Calculated properties

Q: What does r²SCAN give for TaTiCo3Ru3 (Pm)?
A: The density is 11.37 g/cc, the average distance from each atom to its closest neighbor is 2.565 Å, the length of lattice vector a is 4.619 Å, the unit cell dimension b is 4.229 Å, the c is 5.300 Å and the angle between the a and c axes of the conventional cell is 90.92 deg.

Task: estimate the MS0 result for a neutral Pd vacancy (V$_\text{Pd}$) (next to 4 Cu, 4 Pd and 4 Sn) in CuPd$_2$Sn (P4/mmm, no. 123) (32-atom supercell).
Answer: near-Fermi-level density of states (DOS, window half-width ≈ 0.4 eV) 0.457 states/eV per atom